TaPtSe3Te (#8) ((100) biaxial strain, ε∥ = -3.6%, ε⊥ = 0) was studied in vdW-DF-cx (remark: doubtful: the average over energy may be far from the value at the Fermi level itself, and can even change the other way), where its density of states within about 0.2 eV of the Fermi level equals 0.551 states/eV per atom.